{"compound": "Ti2VPt", "space_group": "Ama2", "method": "MACE-MPA-0 (machine-learned potential)", "v_t (polycrystal) [km/s]": 2.811, "Debye temperature Θ_D from the average sound velocity [K]": 377.0}
{"compound": "Li2CaY3S6", "space_group": "C2/m", "method": "PET-OMat-S (machine-learned potential)", "v_t (polycrystal) [km/s]": 3.297, "Debye temperature Θ_D from the average sound velocity [K]": 394.1}
{"compound": "Hg8S6TeSe", "space_group": "Cm", "method": "Stillinger-Weber (force field)", "v_t (polycrystal) [km/s]": 1.662, "Debye temperature Θ_D from the average sound velocity [K]": 186.6}
{"compound": "CdHgZn2Se4", "space_group": "Pm", "method": "Stillinger-Weber (force field)", "v_t (polycrystal) [km/s]": 2.061, "Debye temperature Θ_D from the average sound velocity [K]": 234.0}
{"compound": "MgMnPd6", "space_group": "I4mm", "method": "GGA-PBEsol", "v_t (polycrystal) [km/s]": 2.400, "Debye temperature Θ_D from the average sound velocity [K]": 328.1}
{"compound": "La3Pt4Ga4", "space_group": "Immm", "method": "GGA-PBEsol", "v_t (polycrystal) [km/s]": 1.694, "Debye temperature Θ_D from the average sound velocity [K]": 207.3}
{"compound": "Mg2SbAsTe4Br2", "space_group": "Cm", "method": "MACE-MPA-0 (machine-learned potential)", "v_t (polycrystal) [km/s]": 1.466, "Debye temperature Θ_D from the average sound velocity [K]": 150.2}
{"compound": "HfTi2N", "space_group": "Cmmm", "method": "GGA-PBEsol", "v_t (polycrystal) [km/s]": 3.435, "Debye temperature Θ_D from the average sound velocity [K]": 465.6}
{"compound": "Be4Zn3CdS2Te6", "space_group": "Fmm2", "method": "MACE-MPA-0 (machine-learned potential)", "v_t (polycrystal) [km/s]": 2.211, "Debye temperature Θ_D from the average sound velocity [K]": 253.0}
{"compound": "Co5Ge3", "space_group": "P6_3/mcm", "method": "GGA-PBEsol", "v_t (polycrystal) [km/s]": 2.365, "Debye temperature Θ_D from the average sound velocity [K]": 346.6}
{"compound": "Cr3FeCo4", "space_group": "Fmm2", "method": "MEAM (force field)", "v_t (polycrystal) [km/s]": 2.422, "Debye temperature Θ_D from the average sound velocity [K]": 362.3}
{"compound": "Cd3AlGa2As3Se3", "space_group": "Cm", "method": "r²SCAN", "v_t (polycrystal) [km/s]": 2.333, "Debye temperature Θ_D from the average sound velocity [K]": 263.6}
{"compound": "Fe4CoAl2", "space_group": "R-3m", "method": "GGA-PBEsol", "v_t (polycrystal) [km/s]": 3.664, "Debye temperature Θ_D from the average sound velocity [K]": 542.8}
{"compound": "Ru3WNi2Cu2Al8", "space_group": "Fmmm", "method": "GGA-PBEsol", "v_t (polycrystal) [km/s]": 2.903, "Debye temperature Θ_D from the average sound velocity [K]": 411.8}
{"compound": "Cr12IrRh3", "space_group": "Fm-3", "method": "SevenNet-l3i5 (machine-learned potential)", "v_t (polycrystal) [km/s]": 2.489, "Debye temperature Θ_D from the average sound velocity [K]": 361.6}
{"compound": "SrCa2Te3", "space_group": "Immm", "method": "vdW-DF3-opt2", "v_t (polycrystal) [km/s]": 2.330, "Debye temperature Θ_D from the average sound velocity [K]": 239.6}